Simulation summary

Within HSE06 hybrid DFT, Zn4Hf4BiSb3 (space group I4mm) is found to have a theoretical energy gap of 0.00 eV.
Ti<sub>6</sub>HfAl (space group P-6m2) was studied in TM, where its ΔH<sub>f</sub> equals -0.07 eV/atom.
Ta<sub>2</sub>Fe (space group P-3m1) (pressurized to 2.5 GPa) was studied in HSEsol, where its lowest optical-branch frequency at the BZ center (negative for an imaginary mode) equals 144.4 cm^-1.
RuCuAl<sub>2</sub> (space group Fm-3m) was studied in DFT (PBEsol), where its N(E) within ~0.2 eV of E<sub>F</sub> equals 0.403 states/eV per atom, its Fermi-surface average of v<sub>F</sub> equals 6.894 10⁵ m/s, its G<sub>H</sub> equals 56.51 GPa, its E<sub>VRH</sub> equals 153.1 GPa, its elastic constant C<sub>11</sub> equals 201.0 GPa and its elastic constant C<sub>12</sub> equals 162.5 GPa.
Within DFT-LDA, BiSbSSe<sub>2</sub> (space group P3m1) (keeping the InSbSSe<sub>2</sub> lattice) (remark: without LO-TO splitting) is found to have a highest optical phonon frequency at Γ of 241 cm^-1.
Within DFT (PBEsol), WMoPt<sub>2</sub> (space group Pmmm) (remark: without LO-TO splitting) is found to have a highest optical phonon frequency at Γ of 202 cm^-1.
Li<sub>3</sub>Lu<sub>2</sub>ScPt<sub>3</sub>Si<sub>3</sub> (space group Imm2) was studied in r2SCAN meta-GGA (remark: doubtful), where its reciprocal of the direction-averaged inverse hole effective mass equals 0.273 mₑ.
Within PET-OMat-S (machine-learned potential), BaMgSb (space group I4/mmm) is found to have an atomic volume of 33.6 Å3/atom.
Rb<sub>2</sub>SeF<sub>4</sub>Br<sub>2</sub> (space group I4/mmm) was studied in SevenNet-l3i5 (machine-learned potential) (remark: without LO-TO splitting), where its highest optical phonon frequency at Γ equals 440 cm^-1.
Within r2SCAN meta-GGA, AlGa<sub>2</sub>Ge (space group P4/mmm) is found to have a ρ<sub>0λ</sub> along c of 5.418 10⁻¹⁶ Ω m².
Within PET-OMAD-S (machine-learned potential), BaSrAg<sub>4</sub>S<sub>4</sub> (space group C2/m) is found to have a G<sub>H</sub> of 20.26 GPa, an E<sub>VRH</sub> of 54.57 GPa, a maximum zone-centre vibrational frequency of the computational cell of 264.8 cm^-1, a SrAg<sub>2</sub>S<sub>2</sub>–BaAg<sub>2</sub>S<sub>2</sub> mixing energy (P-3m1 endmembers as reference) of 6.233 meV/atom, a Poisson's ratio ν<sub>H</sub> in the Hill approximation of 0.347 and a longitudinal sound velocity v<sub>l</sub> (polycrystalline) of 3.831 km/s.
As measured, CdCl2 (R-3m) has an exciton binding energy of 0.5 eV and a refractive index of 1.714 (at 589 nm, least principal value). Within HSE06+BSE, CdCl<sub>2</sub> (space group P-3m1) is found to have a lowest direct exciton binding energy of 0.528 eV and an index of refraction n at a wavelength of 589 nm accounting for electron-hole attraction of 2.034.
AuTlBr<sub>4</sub> (space group C2/m) (-0.75% biaxial strain parallel to (010)) was studied in DFT-LDA (remark: doubtful: differences from other cells or methods may come from unequal k-meshes, smearings or other settings; without LO-TO splitting), where its highest optical phonon frequency at Γ equals 236 cm^-1.
BaNb<sub>2</sub>O<sub>6</sub> (space group C2/m) was studied in HSE06+BSE, where its lowest direct exciton binding energy equals 1.205 eV, its first bright exciton energy E<sub>X</sub> equals 4.420 eV and its index of refraction n at a wavelength of 589 nm accounting for electron-hole attraction equals 2.061.
Within PET-OMat-S (machine-learned potential), SnSi<sub>2</sub>Ge<sub>3</sub> (space group P3m1) is found to have a lowest optical-branch frequency at the BZ center (negative for an imaginary mode) of 48.37 cm^-1.
Within r2SCAN meta-GGA, Lu4InGaN6 (space group P2/m) is found to have a theoretical minimum vertical band gap of 1.429 eV.
Within PET-OMat-S (machine-learned potential), arsenopyrite-type FeAsTe (-2% [010] uniaxial strain) is found to have a lowest optical-branch frequency at the BZ center (negative for an imaginary mode) of 98.63 cm^-1.
B<sub>4</sub>P<sub>2</sub>AsSb (space group P-4m2) was studied in DFT (PBEsol), where its atomic volume equals 13.5 Å3/atom.
Within DFT (PBEsol), chalcostibite CuSbS2 (space group Pnma) (-0.5% uniaxial strain along [001]) is found to have an elastic strain energy of 0.110 meV/atom and a σ<sub>uniaxial</sub> (tensile > 0) of -0.357 GPa.
NaLiMgS<sub>2</sub> (space group P3m1) was studied in MS1, where its atomic volume equals 19.5 Å3/atom.
Within PBEsol+U, R-phase BiFeO<sub>3</sub> (-1.5% [0001] uniaxial strain) is found to have a theoretical energy gap of 2.46 eV.
Within rVV10, TlAgS (space group P4/nmm) is found to have a maximum zone-centre vibrational frequency of the computational cell of 212.8 cm^-1.
Within PET-OMat-S (machine-learned potential), NbTi2InB (space group P4/mmm) is found to have an atomic volume of 16.6 Å3/atom.
CoAg<sub>5</sub> (space group P4/mmm) was studied in r2SCAN meta-GGA, where its atomic volume equals 16.3 Å3/atom.